Simulation summary

| Formula | System | Method | Remark | Result |
|---|---|---|---|---|
| bare (110) face of tungsten | reaction MoF6 → MoF5* + F* at a full inhibitor layer of (dimethylamino)trimethylsilane (bound by SiMe3(NMe2) → SiC5H14N* + ½ H2; 2.0 per nm²), A = 1.48 nm², P = 10 Pa | transition-state theory on optB88-vdW//r²SCAN+rVV10 | not checked against measurements; an unconfirmed saddle; the inhibitors move aside, over an unknown barrier; with estimated vibrations | log10 of the reverse rate constant in s⁻¹ (400 °C) 6.8; log10 of the reaction probability per collision (400 °C) 0.0 |
| a-HfO2 with an OH site density of 6.7 sites/nm² | reaction C4H7O2* + H2O → nPrCOOH + OH* at a full inhibitor layer of butanoic acid (bound by nPrCOOH + OH* → C4H7O2* + H2O; 5.0 per nm²), A = 1.19 nm², P = 10 Pa | transition-state theory on rev-vdW-DF2//r²SCAN+rVV10 | r2SCAN+rVV10 missed its lab check on layers' densities and losses; an upper limit; one patch of a glass that a learned potential made; the adsorbed product is no minimum; the loss may only thin the layer; the products lie above the transition state; the saddle covers only an earlier part of the step; the saddle may be that of another motion; the top comes before the co-reactant splits; with estimated vibrations | log10 of the net rate per site in s⁻¹, ignoring competing reactions (150 °C) -6.0; log10 of the net rate per site in s⁻¹, ignoring competing reactions (250 °C) -3.5; log10 of the net rate per site in s⁻¹, ignoring competing reactions (350 °C) -1.9; log10 of the net rate per site in s⁻¹, ignoring competing reactions (450 °C) -0.7 |
| clean TiN(100) surface | reaction [C4H9S]* + AlHMe2 → Me* + [C4H9S]AlHMe (AlHMe2 = hydridodimethylaluminium) at a full inhibitor layer of butanethiol (bound by BuSH → C4H9S* + ½ H2; 5.6 per nm²), less one molecule per cell,, A = 1.78 nm², P = 10 Pa | transition-state theory on r²SCAN+rVV10 | not checked against measurements; from a constrained structure, not a true saddle; other bonds change too; the products lie above the transition state; the reference layer relaxed to a lower form; the top may be a constrained point on the way into the layer; with estimated vibrations | log10 of the prefactor of the reaction from the adsorbed state in s⁻¹ (250 °C) 13.2; log10 of the rate constant of the reaction from the adsorbed state in s⁻¹ (250 °C) -0.1 |
| methylated amorphous SiO2 (a model of SiOCH), with 2.8 Si-CH3 and 1.4 OH per nm², carrying the product of Mo(CO)6 → Mo(CO)5* + CO | reaction Mo(CO)5* + H2 → Mo(CO)4(H2)* + CO, 1.45 nm² cell, gas at 10 Pa | transition-state theory on optB88-vdW//r²SCAN+rVV10 | not checked against measurements; one patch of a glass that a learned potential made; the ligand could probably leave far faster unaided; the slab may have a lower form | log10 of the rate constant of the reaction from the adsorbed state in s⁻¹ (250 °C) 0.8 |
| bare (0001) face of ruthenium | reaction C8H20NSi* → CH2* + C7H18NSi* at a full inhibitor layer of butyl(dimethylamino)dimethylsilane (bound by SiMe2(nBu)(NMe2) → SiC8H20N* + ½ H2; 1.9 per nm²), surface cell area 1.57 nm² | r²SCAN+rVV10 | - | Si-C distance at the transition state (a bond that the reaction breaks) 2.02 Å; lower bound on the transition state's imaginary frequency 112 cm-1; zero-point correction to the activation barrier -0.04 eV |
| bare Cu(111) | Si(NCO)4 adsorbed, 0.88 nm² cell, gas at 10 Pa | transition-state theory on optB88-vdW//r²SCAN+rVV10 | not checked against measurements | log10 of the equilibrium fractional coverage by the intact molecule, ignoring reactions (250 °C) -7.0 |